Neutral Cl_i in KGeVCl6 [P312] (27-atom cell) was studied in PBEsol+DMFT, where its largest persistent d-electron local moment in the paramagnet equals 1.869 μB and its largest instantaneous d-electron local moment equals 2.180 μB. Neutral v_Sr in Sr2Au3Al4Sb [P-4m2] (30-atom cell) was studied in HSE06, where its DOS within ~0.4 eV of EF equals 0.359 states/eV per atom. Within PBEsol, a (11-20) film of Cs2KI3 (about 10 Å thick ({110} on the underlying cubic axes), with Tl for the outermost Cs) is found to have an avg. NN distance rNN of 3.424 Å, a z_max − z_min of the atomic positions of 7.679 Å and a substituent–host NN distance in the slab of 3.335 Å. Neutral v_Ni in ZrNi4Ga [F-43m] (24-atom cell) was studied in PBEsol, where its DOS within ~0.4 eV of EF equals 0.818 states/eV per atom.